First-principles data

Crystal & Theory & Remark & Result \\
\hline
amorphous Zr12Te88 oxide & r2SCAN with HSE06's shift & a learned potential made the glass & calculated E_Tauc 3.52 eV; refractive index at a wavelength of 633 nm 2.169 \\
La–Zr–Hf–O–N glass (14.6 at.% La, 14.6 at.% Zr, 7.3 at.% Hf, 59 at.% O and 4.4 at.% N) & r2SCAN with HSE06's shift & a learned potential made the glass & calculated E_Tauc 4.08 eV; refractive index at a wavelength of 633 nm 2.155 \\
Si–Al–O–N glass (33.5 at.% Si, 8.4 at.% Al, 15.1 at.% O and 43 at.% N) & r2SCAN with HSE06's shift & a learned potential made the glass & calculated E_Tauc 4.81 eV; refractive index at a wavelength of 633 nm 1.916 \\
Nb–Ba–O glass (23.2 at.% Nb, 9.5 at.% Ba and 67.4 at.% O) & r2SCAN with HSE06's shift & a learned potential made the glass & calculated E_Tauc 4.50 eV; refractive index at a wavelength of 633 nm 2.003 \\
Hf–Ge–Nb–Si–O glass (17.5 at.% Hf, 6.8 at.% Ge, 5.2 at.% Nb, 2.9 at.% Si and 67.5 at.% O) & r2SCAN with HSE06's shift & a learned potential made the glass & calculated E_Tauc 4.67 eV; refractive index at a wavelength of 633 nm 1.970 \\
Al–Mg–Ta–O glass (32.1 at.% Al, 5.6 at.% Mg, 2.4 at.% Ta and 59.8 at.% O) & r2SCAN with HSE06's shift & a learned potential made the glass & calculated E_Tauc 5.28 eV; refractive index at a wavelength of 633 nm 1.714 \\
Sn–In–Hf–Zn–O glass (14.7 at.% Sn, 10 at.% In, 8.6 at.% Hf, 2.5 at.% Zn and 64.2 at.% O) & r2SCAN with HSE06's shift & a learned potential made the glass & calculated E_Tauc 2.94 eV; refractive index at a wavelength of 633 nm 2.061 \\
Al–Sr–Si–O–N glass (32.7 at.% Al, 7.7 at.% Sr, 5 at.% Si, 30 at.% O and 24.5 at.% N) & r2SCAN with HSE06's shift & a learned potential made the glass & calculated E_Tauc 4.14 eV; refractive index at a wavelength of 633 nm 1.859 \\
amorphous Ta47Bi19Hf18Ti16 oxide & r2SCAN with HSE06's shift & a learned potential made the glass & calculated E_Tauc 4.23 eV; refractive index at a wavelength of 633 nm 2.187 \\
Si–B–Na–O glass (20 at.% Si, 10 at.% B, 10 at.% Na and 60 at.% O) & r2SCAN with HSE06's shift & a learned potential made the glass & calculated E_Tauc 6.56 eV; refractive index at a wavelength of 633 nm 1.469 \\
Ti–Al–O glass (18.8 at.% Ti, 17.4 at.% Al and 63.8 at.% O) & r2SCAN with HSE06's shift & a learned potential made the glass & calculated E_Tauc 4.15 eV; refractive index at a wavelength of 633 nm 2.090 \\
Zr–Si–La–O glass (18.6 at.% Zr, 12.5 at.% Si, 2.7 at.% La and 66.2 at.% O) & r2SCAN with HSE06's shift & a learned potential made the glass & calculated E_Tauc 5.47 eV; refractive index at a wavelength of 633 nm 1.937 \\
GeSbTeSe glass (atomic ratio Ge:Sb:Te:Se = 37:14:39:10) & r2SCAN with HSE06's shift & a learned potential made the glass; this method failed a lab check: Tauc gap, between like materials & calculated E_Tauc 0.494 eV \\
Al–La–Zr–O–N glass (32.3 at.% Al, 8.3 at.% La, 3.1 at.% Zr, 34.9 at.% O and 21.4 at.% N) & r2SCAN with HSE06's shift & a learned potential made the glass & calculated E_Tauc 4.17 eV; refractive index at a wavelength of 633 nm 2.008 \\
amorphous Ge33Se59Te8 & r2SCAN with HSE06's shift & a learned potential made the glass; this method failed a lab check: Tauc gap, between like materials & calculated E_Tauc 1.31 eV \\
Ta–Nb–O glass (16 at.% Ta, 12.6 at.% Nb and 71.4 at.% O) & r2SCAN with HSE06's shift & a learned potential made the glass & calculated E_Tauc 4.42 eV; refractive index at a wavelength of 633 nm 2.106 \\
Hf–Al–Zr–O glass (27.8 at.% Hf, 3.4 at.% Al, 2.7 at.% Zr and 66.1 at.% O) & r2SCAN with HSE06's shift & a learned potential made the glass & calculated E_Tauc 5.52 eV; refractive index at a wavelength of 633 nm 2.074 \\
amorphous As39Sb17In13Te31 & r2SCAN with HSE06's shift & a learned potential made the glass; this method failed a lab check: Tauc gap, between like materials & calculated E_Tauc 0.437 eV \\
amorphous B66K18Si16 oxide & r2SCAN with HSE06's shift & a learned potential made the glass & calculated E_Tauc 7.19 eV; refractive index at a wavelength of 633 nm 1.496 \\
amorphous Si75Ba25 oxynitride with 36% N & r2SCAN with HSE06's shift & a learned potential made the glass & calculated E_Tauc 4.93 eV; refractive index at a wavelength of 633 nm 1.742 \\
Ta–Hf–O glass (17.6 at.% Ta, 12.8 at.% Hf and 69.6 at.% O) & r2SCAN with HSE06's shift & a learned potential made the glass & calculated E_Tauc 4.72 eV; refractive index at a wavelength of 633 nm 2.087 \\
GeSiTeSe glass (atomic ratio Ge:Si:Te:Se = 44:23:20:13) & r2SCAN with HSE06's shift & a learned potential made the glass; this method failed a lab check: Tauc gap, between like materials & calculated E_Tauc 0.673 eV \\
Si–Ba–Zr–O glass (20.8 at.% Si, 11.5 at.% Ba, 4.8 at.% Zr and 62.8 at.% O) & r2SCAN with HSE06's shift & a learned potential made the glass & calculated E_Tauc 5.77 eV; refractive index at a wavelength of 633 nm 1.681 \\
La–Hf–Nb–O glass (18.5 at.% La, 11.7 at.% Hf, 5.3 at.% Nb and 64.5 at.% O) & r2SCAN with HSE06's shift & a learned potential made the glass & calculated E_Tauc 4.69 eV; refractive index at a wavelength of 633 nm 2.080 \\